Computed values

GaAl3N4(11-20) in P3m1, thickness t = 7.8 Å
functional: DFT-PBEsol
surface energy σ: 2.27 J/m^2

Co2FeAl(110) in P4/mmm, thickness t = 4.0 Å
functional: EAM (force field)
surface energy σ: 1.66 J/m^2

Cs2AgCuO2(010) in C2/m, thickness t = 8.9 Å
functional: DFT-PBE
surface energy σ: 0.20 J/m^2

HfW(100) in Cmmm, thickness t = 11.7 Å
functional: DFT-PBEsol
remark: doubtful: it includes the strain energy of another functional's geometry
surface energy σ: 2.47 J/m^2

Pb5SSe2Te2(11-20) in R3m, thickness t = 8.8 Å
functional: PW91
remark: doubtful: it includes the strain energy of another functional's geometry
surface energy σ: 0.31 J/m^2

Mg3STe2 in P3m1, (11-20) surface, 4.4 Å film
functional: SevenNet-l3i5 (machine-learned potential)
surface energy σ: 0.23 J/m^2

InAlN2 in Pmn21, (100) surface, 9.9 Å film
functional: PET-MAD-S 1.6 (machine-learned potential)
surface energy σ: 1.62 J/m^2

Mg3SeTe2 in P63mc, (10-10) surface, 7.8 Å film
functional: MACE-MPA-0 (machine-learned potential)
surface energy σ: 0.28 J/m^2

Au3AgIn(11-20) in P3m1, thickness t = 6.9 Å
functional: DFT (LDA)
remark: doubtful: it includes the strain energy of another functional's geometry
surface energy σ: 1.19 J/m^2

Ga2AlSbAs2(11-20) in P3m1, thickness t = 6.2 Å
functional: SevenNet-0 (machine-learned potential)
surface energy σ: 0.46 J/m^2

CoPtNi(110) in I4mm, thickness t = 3.7 Å
functional: DFT-PBEsol
surface energy σ: 2.49 J/m^2

V5S4(110) in I4/m, thickness t = 6.3 Å
functional: PET-OMat-S (machine-learned potential)
surface energy σ: 0.76 J/m^2

Li9Al4(001) in C2/m, thickness t = 5.2 Å
functional: r²SCAN+D3(BJ)
remark: doubtful: it includes the strain energy of another functional's geometry
surface energy σ: 0.71 J/m^2

GeSiN2O(010) in Cc, thickness t = 8.5 Å
functional: DFT (LDA)
remark: doubtful: it includes the strain energy of another functional's geometry
surface energy σ: 2.13 J/m^2

wurtzite AlP in P63mc, (11-20) surface, 5.8 Å film
functional: MACE-MPA-0+D3(BJ) (machine-learned potential)
surface energy σ: 1.03 J/m^2

MgZnSe2(10-10) in P6_3mc, thickness t = 7.1 Å
functional: DFT-PBEsol
surface energy σ: 0.50 J/m^2